DFT results

Within r²SCAN+SOC, monoclinic SrPt<sub>2</sub>In<sub>2</sub>(010) surface (C2/m, No. 12) (8.8 Å film) is found to have a workfunction of 3.77 eV.

A (001) film of Ni3Bi2Te2 (about 12 Å thick (on the ordered crystal's own axes), with P for the outermost Bi) was studied in DFT-r2SCAN, where its workfunction equals 4.80 eV.